DFT results

Task: estimate the DFT (LDA) result for a neutral tellurium vacancy (V_Te) (next to 1 Ge, 1 Sb and 2 Sc) in triclinic ScGeSbTe4 in P1 (28-atom cell, chemical potentials of the pure elements) (remark: doubtful: it includes the strain energy of another functional's geometry).
Answer: formation energy 1.59 eV